(110)-oriented NaBa2RuO6 surface (Fm-3m), film 11.6 angstroms in thickness by HSE06 → ionisation energy 5.82 eV
(110)-oriented Zr4CrZn3 surface (P4/mmm), film 9.3 angstroms in thickness by LDA → vacuum work function 3.62 eV
(001)-oriented PdAu2Al6 surface (Immm), film 6.3 angstroms in thickness by HSEsol+SOC (remark: doubtful) → mean density of states in a window of roughly ±0.2 eV centred on EF 0.351 states/eV per atom
AuCu3Zn4 (P4/mmm) by r²SCAN+SOC → mean density of states in a window of roughly ±0.4 eV centred on EF 0.245 states/eV per atom
TlPdF3 (Pm-3m), neutral F vacancy (V_F), vs. pure elements, 40 atoms/cell by r²SCAN+SOC → ΔEf 3.07 eV
ScIn6GaN8 (C2/m), neutral In vacancy (V_In) (site 1 of 3), vs. pure elements, 32 atoms/cell by PET-MAD-S 1.6+D3(BJ) (machine-learned potential) → ΔEf 5.63 eV
Pb3STeSe (C2/m) by r²SCAN → E_f -0.60 eV/atom
MnZn2WO6 (R3), neutral F at an interstitial site (F_i), cell size N_atoms = 40 by PBEsol (remark: not the ground state) → total magnetization of the cell 19 μ_B, highest spin moment of any atom 4.047 μ_B